{"formula": "CsNbTeO₆", "sg": "Imma", "xc": "r2SCAN", "E_f [eV atom⁻¹]": -2.1}
{"formula": "Pd₅PbSb", "sg": "I4/mmm", "xc": "LDA", "E_f [eV atom⁻¹]": -0.3}
{"formula": "HfTaSi₂", "sg": "P2₁/m", "xc": "r2SCAN", "E_f [eV atom⁻¹]": -0.6}
{"formula": "K₂PdS", "sg": "Cmcm", "xc": "HSE06", "E_f [eV atom⁻¹]": -0.9}
{"formula": "Sr2Hf3Zn7", "sg": "P3m1", "xc": "r2SCAN+rVV10", "E_f [eV atom⁻¹]": -0.2}
{"formula": "Mn₆Ge", "sg": "C2/m", "xc": "r2SCAN", "E_f [eV atom⁻¹]": -0.1}
{"formula": "Cu₆Au₃Be₂Zn₄", "sg": "C2/m", "xc": "r2SCAN", "E_f [eV atom⁻¹]": -0.1}
{"formula": "PbCu₅Pt₂O₁₂", "sg": "Pn3̄", "xc": "r2SCAN", "E_f [eV atom⁻¹]": -0.7}
{"formula": "ordered Rb₂Ba₀.₅Sr₀.₅ThO₄", "sg": "C2/m", "xc": "r2SCAN", "E_f [eV atom⁻¹]": -2.8}
{"formula": "SrGa2Br6", "sg": "R3", "xc": "vdW-DF-cx", "E_f [eV atom⁻¹]": -1.2}
{"formula": "Ti₂IrSn", "sg": "I4/mmm", "xc": "PBEsol", "E_f [eV atom⁻¹]": -0.6}
{"formula": "BaThAlP₃", "sg": "Pnma", "xc": "r2SCANh", "E_f [eV atom⁻¹]": -1.3}